Simulation summary

Pd<sub>3</sub>MnGe<sub>2</sub> in No. 62 by r2SCAN (remark: the magnetic order is undecided) → net magnetization 0.66 μB per atom
NbCuO<sub>3</sub> in No. 12 by r²SCAN+U (on a learned potential's structures, which DFT didn't relax again where its forces were small, with any size correction from that potential's own relaxations) (remark: here with no correction for the supercell's size) → migration barrier E<sub>m</sub> for 3D O diffusion by the vacancy mechanism 2.31 eV
TaTiGaO<sub>6</sub> in No. 102 by r2SCAN → theoretical density 6.81 g/cc, energy relative to competing phases 24 meV/atom, atomization energy per atom 6.49 eV/atom
Nb<sub>3</sub>HfC<sub>4</sub> in No. 221, dilute solid solution of phosphorus by r2SCAN → enthalpy of solution of P substituting for C 0.95 eV, solution energy of P on the C site at saturation 1.98 eV, volume change per P atom substituting for C 11.0 Å³
Hf<sub>3</sub>GaN<sub>2</sub> in No. 194 by r²SCAN+rVV10 → E<sub>f</sub> -1.49 eV/atom
NbAg<sub>2</sub>KSe<sub>4</sub> in No. 40 by a fit to the RPA's screening (on r²SCAN's bands) → screening wave vector 1.19 Å⁻¹
Cd<sub>2</sub>HgS<sub>3</sub> in No. 9, lithium on the mercury site (Li<sub>Hg</sub>) by the study of a defect in HSE06 (with r²SCAN+rVV10's lattice and size correction) → HSE06 donor ionization energy 1.19 eV, HSE06 defect acceptor level above the VBM 0.33 eV, min(E<sub>T</sub> − E<sub>V</sub>, E<sub>C</sub> − E<sub>T</sub>) for the deepest defect level in HSE06 0.33 eV
TbNiAs in P-6m2 by r2SCAN → E<sub>f</sub> -1.18 eV/atom
Sn<sub>3</sub>BaO<sub>4</sub> in No. 164 by r2SCAN → net magnetization 0.00 μB per atom
SnRb<sub>2</sub>Te<sub>5</sub> in No. 140 by an optimally tuned hybrid with spin-orbit coupling → theoretical band gap 1.05 eV
Al<sub>3</sub>RuZr<sub>2</sub> in No. 194, (10-10) facet by r2SCAN → E<sub>vac</sub> − E<sub>F</sub> 3.66 eV
CaH2P2O7 in C2/c by r2SCAN → shear modulus 28 GPa, modulus of elasticity in tension 70 GPa
WSc<sub>2</sub>Ba<sub>3</sub>O<sub>9</sub> in No. 164, neutral vacant oxygen site (Va<sub>O</sub>) by r2SCAN → net moment change per monovacancy (ΔM<sub>vac</sub>) 0.23 μB
InSc<sub>3</sub>S<sub>6</sub> in No. 146 by r²SCANh → net magnetization 0.00 μB per atom
ordered Bi<sub>2</sub>Te<sub>1.5</sub>S<sub>1.5</sub> in No. 166, (0001) facet by r²SCAN+rVV10 → γ<sub>surf</sub> 0.15 J m-2
Cs2CdTe2 in Ibam, (110) surface by r²SCAN+rVV10 → γ<sub>surf</sub> 0.22 J m-2
Ir<sub>3</sub>Ni in No. 139, spin polarisation off by r2SCAN → theoretical density 19.72 g/cc, atomization energy per atom 6.49 eV/atom, electronic density of states at the Fermi level N(E<sub>F</sub>) 1.269 per eV per atom
Nb<sub>4</sub>Tl<sub>4</sub>O<sub>13</sub> in No. 160 by r2SCAN → site magnetic moment (max.) 0.57 μB, saturation magnetisation μ_0M_s 0.08 T, abs(P(E<sub>F</sub>)) 11 %
TaNb4C5 in Immm by r2SCAN → E<sub>f</sub> -0.65 eV/atom
C6N4 in P21/c, (10-1) surface by r²SCAN+rVV10 → γ<sub>surf</sub> 0.17 J m-2
TlAs in No. 12 by r²SCAN+rVV10 → net magnetization 0.00 μB per atom
HgRb<sub>4</sub>Se<sub>3</sub> in No. 9 by r²SCAN+rVV10 → net magnetization 0.00 μB per atom
Sc<sub>3</sub>K<sub>2</sub>Te<sub>6</sub> in No. 12 by r2SCAN → E<sub>f</sub> -1.39 eV/atom
Dy4NiRh3 in Pmmm, (001) surface by the study of adsorption in HSE06 (starting from r²SCAN's structures) → HSE06 adsorption energy of O -2.11 eV, HSE06 adsorption energy of N -1.69 eV, ΔΔE_ads(N − O) from HSE06 hybrid DFT 0.418 eV